r2SCAN+rVV10 with HSE06 band edges gives P63/mmc InSe(0001) on Pnma GeS(001) a band offset VBM(InSe) − VBM(GeS) of -0.631 eV and a band offset CBM(InSe) − CBM(GeS) of -1.20 eV.
r2SCAN+rVV10 with HSE06 band edges predicts that cubic Si (110) deposited on palmierite-type Ba₃P₂O₈ (0001) has a band offset VBM(Si) − VBM(Ba₃P₂O₈) of 0.490 eV and a band offset CBM(Si) − CBM(Ba₃P₂O₈) of -5.45 eV.
r2SCAN+rVV10 with HSE06 band edges predicts that P63mc BeO(0001)B on R-3c Al2O3(01-12), fit 2 has a band offset VBM(BeO) − VBM(Al₂O₃) of -0.248 eV and a band offset CBM(BeO) − CBM(Al₂O₃) of 1.15 eV.
r2SCAN+rVV10 with HSE06 band edges predicts that xenotime TbPO₄ (100) deposited on fluorite ThO₂ (111) (remark: 4f levels left out) has a band offset VBM(TbPO₄) − VBM(ThO₂) of -0.599 eV and a band offset CBM(TbPO₄) − CBM(ThO₂) of 1.28 eV.